DFT results

Task: estimate the HSE06 ΔSCF on r²SCAN geometries result for an O atom (neighbours In at 2.06 Å (which has 4 O), Zn at 2.16 Å (5 O), In at 2.21 Å (6 O), In at 2.24 Å (6 O)) in a-InGaZnO4 (defect-free, quenched sample 8) (remark: not checked against measurements; a learned potential made the glass).
Answer: core-level O 1s binding-energy shift (relative to its element's mean in the defect-free film) -0.48 eV